DFT results

1. non-crystalline Si19.3Al10.2Ca8.3O62.2: r2SCAN+rVV10 (remark: a learned potential made the glass) volumetric mass density 2.73 g cm⁻³
2. non-crystalline La18.6Zr15.3Ge2.6O63.6: r2SCAN+rVV10 (remark: a learned potential made the glass) volumetric mass density 5.78 g cm⁻³